Calculated properties

cubic Zn₃CuO₄ [#221]; DFT-r2SCAN (remark: doubtful: it includes the strain energy of another functional's geometry); excess enthalpy over a mechanical mixture of Fm3̄m ZnO and Fm3̄m CuO -0.032 meV atom⁻¹